Calculated properties

formula; space group; case; method; remark; result
PtMg2SrSi; I4mm, tetragonal; -; DFT-PBEsol; -; B0 64 GPa
Ag3BaTe3; R-3, rhombohedral; neutral missing Te atom, 28-atom supercell, elemental reference states; DFT-PBEsol; -; formation energy E_f 0.84 eV
ZnCd4S3Se2; Cm, monoclinic; -; PET-OMAD-S (machine-learned potential); -; V/N 24.8 Å3/atom
BaPd2Al; Pmmn; (100) surface, 8.6 Å film; DFT-PBEsol; -; "mean nearest-neighbour (NN) spacing 2.678 Å; film thickness t from the outermost nuclear positions 6.916 Å; closest atom–atom distance 2.477 Å"
AlNi4La2P3; P-4m2, tetragonal; neutral Al-on-P antisite (4-fold site), 30 atoms/cell; mBEEF; -; density of states N(E) averaged over approximately EF ± 0.4 eV 0.560 states/eV per atom
CrMo4Nb; P4/mmm, tetragonal; -; DFT-PBEsol; -; "density of states N(E) averaged over approximately EF ± 0.2 eV 0.651 states/eV per atom; GH 104.8 GPa; Young's modulus (Voigt–Reuss–Hill average) 277.1 GPa; elastic stiffness constant C11 455.9 GPa; elastic stiffness constant C12 153.9 GPa; elastic stiffness constant C13 164.8 GPa"
MgZnO2; Pmma; (100) surface, 6.4 Å film; DFT-r2SCAN; -; ionisation energy 5.29 eV
Al5Zn2Sr; Immm, orthorhombic; Cd-on-Al substitution (7-fold site), 1/20 substitution; HSE03; -; density of states N(E) averaged over approximately EF ± 0.4 eV 0.238 states/eV per atom
L12 Pt3Ti; -; Y-on-Ti substitution, 1/8 substitution; DFT-r2SCAN; doubtful; energy of substitution -0.78 eV
IrIn3; Cmcm; (001) surface, 8.7 Å film; DFT-r2SCAN; -; surface energy per unit area 0.87 J/m²
InZnBa; C2/m, monoclinic; -; TM; doubtful: it includes the strain energy of another functional's geometry; formation energy per atom -0.30 eV per atom
Ru2LaSrSi2; P4mm, tetragonal; -; DFT-HSE06; -; density of states N(E) averaged over approximately EF ± 0.4 eV 0.487 states/eV per atom